| crystal | symmetry | system | functional | WF [eV] | lab value |
|---|---|---|---|---|---|
| (110) MoC surface | F-43m | t_film = 6.6 Å | PBE | 5.08 | MoC (phase not stated): work function 3.8 eV |